{"formula": "LiBe3NOF8", "sg": "R3", "xc": "r²SCAN+D3", "atomic volume [Å3/atom]": 15.1}